Mg2PtPd (Cmmm) was studied in HSE06, where its density of states within about 0.4 eV of the Fermi energy equals 0.198 states/eV per atom.